Calculated properties

According to RPBE, volume diffusion of Pb in fcc Rh (remark: the same calculation in r2SCAN missed its lab check) has a migration barrier of the pair of substitutional Pb and a vacancy on Rh sites of 1.80 eV.